{"formula": "wurtz-stannite SnCdAg2S4", "case": "point defect Nb_Sn, 1 in 4", "xc": "revM06", "calculated gap between filled and empty levels [eV]": 2.126, "net spin moment of the cell [μB]": 0.999, "largest spin moment on one atom [μB]": 0.767}
{"formula": "Nb2CN", "sg": "Cmc21", "xc": "HSE12", "density of states within about 0.4 eV of the Fermi level [states/eV per atom]": 0.389}
{"formula": "Cu3Zr (0001) surface", "sg": "P6_3/mmc, hexagonal", "case": "10.4 Å film", "xc": "HSE06", "work function [eV]": 4.05}
{"formula": "Mo2Co3Si4", "sg": "Imm2", "xc": "SevenNet-l3i5 (machine-learned potential)", "shear modulus (Hill average) [GPa]": 42.68, "Young's modulus (Hill average) [GPa]": 118.1, "Poisson's ratio (Hill average)": 0.383, "longitudinal speed of sound in a polycrystal [km/s]": 5.914, "transverse speed of sound in a polycrystal [km/s]": 2.573, "elastic Debye temperature [K]": 361.0}